Calculated properties

cubic rubidium magnesium hydride, neutral hydrogen vacancy, 40-atom simulation cell, with respect to the elemental phases by PBEsol+D3(BJ) (remark: doubtful: it includes the strain energy of another functional's geometry) → formation enthalpy 1.8 eV
orthorhombic HfO8Zr3 [Pmm2, orthorhombic], neutral oxygen vacancy (site 5 of 6), 24-atom simulation cell, with respect to the elemental phases by DFT (PBEsol) → formation enthalpy 6.0 eV
monoclinic Ge5Si3Sn4 [Cm, monoclinic] by PET-MAD-S 1.6 (machine-learned potential) → mean atomic volume 26 Å3/atom
tetragonal AsLiMg(100) [P4/nmm, tetragonal], 5.9 Å thick by DFT (PBEsol) → ⟨dNN⟩ 2.535 angstrom, distance between the top and bottom atomic planes of the slab 4.749 angstrom, minimum nearest-neighbour distance 2.459 angstrom
InGaSe2 [Cm], sheet, 2 layers by PBE+D3(BJ) → theoretical minimum vertical band gap 1.314 eV
2H-LiNbS2 by HSE06@PBE → theoretical band gap 1.1 eV
trigonal Ge7Pb [P3m1, trigonal] by DFT (PBE) → density of states N(E) averaged over approximately EF ± 0.4 eV 0.144 states/eV per atom
trigonal CHfNZr [P3m1, trigonal] by rVV10 → density of states N(E) averaged over approximately EF ± 0.4 eV 0.311 states/eV per atom
K2NaCl3 [P-3m1], neutral Na vacancy, under -1.2% of biaxial strain in the (0001) plane ({111} on the underlying cubic axes), 24-atom cell, from the pure elements by SevenNet-l3i5 (machine-learned potential) → formation enthalpy 3.8 eV
tetragonal Be2CaGe2 [P4/nmm, tetragonal], hafnium atom occupying a calcium lattice site, substitution level 1/8 by RPBE → density of states N(E) averaged over approximately EF ± 0.4 eV 0.189 states/eV per atom
ZrSiC2 [R3m] by PET-OMAD-S (machine-learned potential) → mean atomic volume 13 Å3/atom
tetragonal WGe2 (tungsten digermanide) [I4/mmm, tetragonal], (001) surface plane, 4.1 Å thick by WC → density of states N(E) averaged over approximately EF ± 0.2 eV 1.251 states/eV per atom
trigonal NbS2Se2W [P3m1, trigonal], neutral tungsten vacancy, periodic cell with 24 atoms by PBE+D3(BJ) → avg. 1NN radial relaxation around the defect (+ outward, − inward) 0.013 angstrom, displacement d_max of the most displaced host atom 0.139 angstrom
tetragonal Cu2LiS4V [P-42m, tetragonal] by DFT (PBEsol) (remark: doubtful) → me* 2.83 m0
Ta2NbC3 [P-3m1], (10-10) surface, 5.5 Å film by DFT (PBE) → density of states N(E) averaged over approximately EF ± 0.2 eV 0.378 states/eV per atom
rhombohedral SeTaTe [R3m, rhombohedral], bismuth atom occupying a selenium lattice site, dopant: Bi, 25% by PBE+D3(BJ) → density of states N(E) averaged over approximately EF ± 0.4 eV 0.705 states/eV per atom